DFT results

With r2SCAN, we obtain for a freestanding (100) thin film (t = 0.71 nm) of CoSi₂ (Fm-3m) (thickness 5 atomic layers, two Si-terminated surfaces, plus an ordered top-side Cl adlayer, areal density 7.1 at./nm²) (remark: not checked against measurements) a [E(slab + n Cl) − E(slab) − (n/2) E(Cl₂)]/n without ZPE of -2.20 eV.